Simulation summary

When the (11-20) surface of Ga4PAs3 (space group R3m) (8.0 Å film) is calculated with DFT (PBE), the average nearest-neighbor distance is 2.428 angstrom, the film thickness t from the outermost nuclear positions is 6.652 angstrom and the minimum nearest-neighbour distance is 2.348 angstrom.

When Ti2HfCN2 (space group Imm2) is calculated with DFT (PBEsol), the DOS near EF (about ±0.2 eV) is 0.359 states/eV per atom.

We ran PET-OMat-S (machine-learned potential) on Al3InB2N6 (space group P1) and found that its bulk modulus B0 is 216 GPa.

When ScInGaN3 (space group Cm) is calculated with PET-MAD-S 1.6+D3(BJ) (machine-learned potential), the mean atomic volume is 11.1 Å3/atom.

When the (010) surface of Mo2AsP (space group Pmc21) (19.2 Å film) is calculated with PET-OMat-S (machine-learned potential), the surface energy σ is 2.06 J m-2.

When a free-standing 2D crystal of AsI3 (space group P-31m) (layer count 1) is calculated with HSE06+D3(BJ) (remark: doubtful: the k-points may have missed a band edge, or a crossing of bands), the theoretical bandgap is 2.97 eV. As measured, bulk AsI3 (R-3) has a band gap of 2.31 eV (90 K, indirect, optical absorption).

When NaScSTe (space group R3m) is calculated with DFT (PBEsol), the C13 is 24.64 GPa, the C33 is 67.41 GPa, the C44 is 25.32 GPa, the isotropic Poisson ratio (VRH) is 0.239, the longitudinal sound velocity vl (polycrystalline) is 4.574 km/s and the polycrystalline shear wave velocity is 2.678 km/s.

When a neutral interstitial hydrogen atom in TaMoC2 (space group P-6m2) (36-atom cell, μi = μi(pure element)) is calculated with PET-OMat-S (machine-learned potential), the formation enthalpy is 0.03 eV.

We ran DFT-LDA on Fe2Pt8CoNi5 (space group I-42m) (remark: doubtful: it includes the strain energy of another functional's geometry) and found that its alloy formation enthalpy from the P-4m2 parent compounds FePt4Ni3 and FePt4Co3 is -2.204 meV/atom.

When a free-standing 2D crystal of Sn3ZnO4 (space group Pmm2) (N = 2 layers) is calculated with DFT-LDA, the hole effective mass mh* harmonically averaged over directions is 0.719 m0.

When a neutral vacant barium site in BaZnAsF (space group P4/nmm) (32 atoms per supercell) is calculated with RPBE, the theoretical largest energy gap near the Fermi level is 0.449 eV and the theoretical HOMO-LUMO energy gap ΔEHL is 0.000 eV.

We ran vdW-DF-cx on HfZrN2 (space group P-6m2) (remark: doubtful: it includes the strain energy of another functional's geometry) and found that its heat of formation is -2.15 eV/atom.